Within HSE06 (VASP, on a learned potential's structure), a single nitrogen atom diffusing along the Si⁰–Si⁺¹–O route at the model B interface of (111) silicon with SiO$_2$ (entry 33, with a 2.39 Å Si–Si bond and a 136° Si–O–Si angle) is found to have an activation energy for migration of 4.46 eV.
Within DFT (r2SCAN), P substituting for Si in plane 4 (site 1, 4 Si neighbors) at the a-Ti$_{0.50}$Si$_{0.50}$/Si interface, sample 14 is found to have an excess volume introduced by the dopant of -0.428 Å³, a post-dopant-removal residual energy of -9e-05 eV and an unsigned residual change in volume following dopant removal of 0.15 Å³.
Within r2SCAN (VASP, unrelaxed, k points: 4), P for Si in plane 3 (site 1, with 2 Ge and 2 Si as neighbours) at a contact of amorphous Ti0.50(Si,Ge)0.50 on Si0.5Ge0.5, sample 1 is found to have a segregation energy with respect to a bulk site of -0.48 eV and a change in electron barrier height (ΔΦ$_B$,n) of -0.547 eV.
Within r2SCAN (our DFT code, on a learned potential's structure, mesh ang: 32), a Σ5(310) grain boundary in Cu with S in hole 1 and O for its roomy atom is found to have a ΔE$_{seg}$ per defect of -1.02 eV and a grain boundary energy of -0.65 J/m².
Within kinetic Monte Carlo on the mean of r2SCAN and BEEF-vdW, O/V(110) after exposure to 100 L of O$_2$ at 350 K (remark: a bulk oxide is more stable) is found to have a coverage of adsorbed oxygen of 1 ML.
O on 2 ML Co/Cu(111) was studied in BEEF-vdW (VASP, free layers: 2, k points: 12, layers: 4), where its O adsorption energy at 1/4 ML coverage equals -2.51 eV.
the σ-bond insertion of AlCl into H$_3$Si–Br was studied in CCSD(T) at the basis limit, where its barrier to insertion equals 66.12 kJ/mol and its ΔE$_r$ equals -139.33 kJ/mol.
Within r2SCAN (CP2K, on a learned potential's structure, mesh ang: 28, transmission mesh ang: 130), a Σ7(123) tungsten grain boundary containing an interstitial carbon impurity at site 1 is found to have a grain boundary specific resistivity of 1.700 fΩ m².
B substituting for Si in plane 4 (site 4, 4 Si neighbors) at the a-Ti$_{0.33}$Si$_{0.67}$/Si interface, sample 4 was studied in r2SCAN (our DFT code, unrelaxed, k points: 4), where its segregation energy with respect to a bulk site equals -0.05 eV and its change in electron barrier height (ΔΦ$_B$,n) equals 0.770 eV.
Within HSE06 (VASP, on a learned potential's structure), carbon moving between two NH-substituted O sites by way of Si⁴⁺ at the -2.9%-strained interface between Si(001) and SiO$_2$ (model A, Si–O–Si angles of 126° and 162° around site 4) is found to have an activation energy for migration of 2.94 eV.
Within CCSD(T) (Psi4, basis: def2-TZVPD), Si(OH)$_2$ insertion into H$_3$Si-PH$_2$ is found to have an entrance-channel well depth of 12.44 kJ/mol.
Within r2SCAN (VASP, relaxed, force limit: 0.01), the O jump via O-Si(IV)-O in model B of amorphous SiO$_2$ (around site 1, Si-O-Si bond angles 117° and 130°) is found to have a hop reaction energy (E$_{FS}$ − E$_{IS}$) of -0.08 eV.